We ran PBEsol on r²SCAN geometries on Al on Ru's site in amorphous Ru72B28 (mean over sites) (remark: not checked against measurements; a learned potential made the glass; some hops differ from the host atom's; sites were chosen for an easy hop of the host's atom) and found that its defect-pair binding energy with a neighbouring V_Ru (positive: attractive, negative: repulsive) is 0.18 eV. We ran PBEsol on r²SCAN geometries on W on Ru's site in amorphous Ru72B28 (mean over sites) (remark: not checked against measurements; a learned potential made the glass; sites were chosen for an easy hop of the host's atom) and found that its defect-pair binding energy with a neighbouring V_Ru (positive: attractive, negative: repulsive) is 0.08 eV.